First-principles data

Q: What does BLYP give for the cesium potassium scandium telluride CsK3Sc4Te8 (#44) (remark: doubtful: it includes the strain energy of another functional's geometry)?
A: The mixing energy relative to CsScTe2 and KScTe2 in the P63/mmc structure is 4.942 meV/atom.